| Crystal | Symmetry | Method | Result |
|---|---|---|---|
| orthorhombic CsCaInS3 | Cmcm, #63 | r2SCAN with the gap of HSE06, with independent particles | film k at 193 nm 1.38; film refractive index at 193 nm 2.45 |
| orthorhombic MgNi2Sc7ON7H2 | Pmmm, #47 | r2SCAN, with independent particles | film k at 193 nm 1.54; film refractive index at 193 nm 2.23 |
| tetragonal Ir2Pt4InSn | P4/mmm, #123 | r2SCAN, with independent particles | film k at 193 nm 1.73; film refractive index at 193 nm 1.91; layer thickness d (OD = 3, λ = 193 nm) 62 nm |
| CoFe2Se2S | Pmmn | r2SCAN with the gap of HSE06, with independent particles | film k at 193 nm 0.98; film refractive index at 193 nm 2.09 |
| K3Y2ScS6 | C2/m | r2SCAN with the gap of HSE06, with independent particles | film k at 193 nm 1.07; film refractive index at 193 nm 2.27 |
| CaGeN2 | I-42d | r2SCAN with the gap of HSE06, with independent particles | film k at 193 nm 1.28; film refractive index at 193 nm 2.89 |
| orthorhombic Ir2GeTe | Pmc21, #26 | r2SCAN, with independent particles | film k at 193 nm 2.58; film refractive index at 193 nm 2.09; layer thickness d (OD = 3, λ = 193 nm) 40 nm |
| GaAl3O6 | P-1 | r2SCAN with the gap of HSE06, with independent particles | film k at 193 nm 0.08; film refractive index at 193 nm 1.99 |
| Sr2NiWO6 | I4/m | r2SCAN+U with the gap of HSE06, with independent particles | film k at 193 nm 1.55; film refractive index at 193 nm 1.66 |
| Sr2Mg4InGa2AlN8 | P2/m | r2SCAN with the gap of HSE06, with independent particles | film k at 193 nm 1.15; film refractive index at 193 nm 2.27 |
| trigonal Li4Cu2Te3 | P-3m1, #164 | r2SCAN+D4 with the gap of HSE06, with independent particles | film k at 193 nm 2.13; film refractive index at 193 nm 2.79 |
| zinc-blende CoN | - | r2SCAN, with independent particles | film k at 193 nm 1.47; film refractive index at 193 nm 1.17 |
| orthorhombic ScReB4 | Pbam, #55 | r2SCAN, with independent particles | film k at 193 nm 1.82; film refractive index at 193 nm 2.08; layer thickness d (OD = 3, λ = 193 nm) 58 nm |
| tetragonal Ta5GaSn2 | I4/mcm, #140 | r2SCAN, with independent particles | film k at 193 nm 1.91; film refractive index at 193 nm 2.36; layer thickness d (OD = 3, λ = 193 nm) 54 nm |
| SrCa6Pd3O12 | P2/c | r2SCAN with the gap of HSE06, with independent particles | film k at 193 nm 1.06; film refractive index at 193 nm 2.31 |
| tetragonal RuAl3 | I4/mmm, #139 | r2SCAN, with independent particles | film k at 193 nm 2.75; film refractive index at 193 nm 1.84; layer thickness d (OD = 3, λ = 193 nm) 38 nm |
| rhombohedral BaBi2O4 | R-3m, #166 | r2SCAN with the gap of HSE06, with independent particles | film k at 193 nm 1.03; film refractive index at 193 nm 2.08 |
| cubic antiperovskite Mg3PN | - | r2SCAN with the gap of HSE06, with independent particles | film k at 193 nm 2.56; film refractive index at 193 nm 2.26 |
| cubic Gd4MgRu | F-43m, #216 | r2SCAN, with independent particles | film k at 193 nm 1.67; film refractive index at 193 nm 1.07 |
| orthorhombic TaNiB | Pnma, #62 | r2SCAN, with independent particles | film k at 193 nm 2.06; film refractive index at 193 nm 2.18; layer thickness d (OD = 3, λ = 193 nm) 51 nm |
| monoclinic Pd7Ga2O10 | C2/m, #12 | r2SCAN, with independent particles | film k at 193 nm 1.47; film refractive index at 193 nm 2.04 |
| orthorhombic NaGe3N4 | Pbca, #61 | r2SCAN+rVV10 with the gap of HSE06, with independent particles | film k at 193 nm 0.97; film refractive index at 193 nm 2.57 |
| tetragonal HgIn2S4 | I-4, #82 | r2SCAN+rVV10 with the gap of HSE06, with independent particles | film k at 193 nm 1.51; film refractive index at 193 nm 2.66 |
| tetragonal LuMgPt2Bi2 | P-4m2, #115 | r2SCAN+rVV10, with independent particles | film k at 193 nm 2.36; film refractive index at 193 nm 1.87; layer thickness d (OD = 3, λ = 193 nm) 45 nm |